Computed values

Q: What does LDA give for FeB4 (space group Immm)?
A: The DOS within ~0.2 eV of E_F is 0.200 states/eV per atom.

Task: estimate the rVV10 result for InSiS3 (space group P-31m) (+1% biaxial strain in the (0001) plane).
Answer: lowest ω_opt(Γ) (< 0 if imaginary) 45.46 cm-1